rev-vdW-DF2 run on Ir(111) with adsorbed CH₃C(O)NCH finished: nearest surface Ir distance from adsorbate C = 2.01 Å, nearest surface Ir distance from adsorbate N = 2.09 Å, nearest surface Ir distance from adsorbate O = 2.15 Å, maximum C–H bond distance in the adsorbate = 1.10 Å, maximum C–N bond distance in the adsorbate = 1.40 Å, C–C bond distance in the adsorbate = 1.49 Å